First-principles data

| Compound | System | Method | Remark | Result |
|---|---|---|---|---|
| non-crystalline Hf$_{0.5}$Zr$_{0.5}$O$_{2}$ layer over a non-crystalline SiO$_{2}$ underlayer | Zr atom (bonded to 5 O at 2.01 to 2.33 Å and 1 Hf at 3.63 Å; 1.9 Å from the defect's centre; 3.7 Å into the amorphous Hf0.5Zr0.5O2 from the interface) at an O vacancy (charge 0; 2.7 Å into the amorphous Hf0.5Zr0.5O2 from the interface) in a stack | PBEsol ΔSCF on HSE06 geometries | atoms' shifts narrowly missed their lab check; one small model of the interface | Zr 3d core-level shift relative to the same atom in the defect-free structure -0.96 eV; initial-state term of ΔE$_{B}$(Zr 3d) relative to the same atom in the defect-free model -0.31 eV; core-hole screening contribution to the Zr 3d shift with respect to the same atom in the absence of the defect -0.65 eV |
| m-ZrO$_{2}$ | O monovacancy paired with a substitutional La impurity at the Zr site, charge +1, on the O site with 3 Zr at 2.05 to 2.16 Å, atom: Zr with 6 O at 2.04 to 2.16 Å, 2.3 Å from the defect | HSE06 ΔSCF on r²SCAN geometries | such values missed their lab check, which had only other elements | Zr 3d core-level shift (CLS) referenced to the ideal bulk crystal 0.40 eV |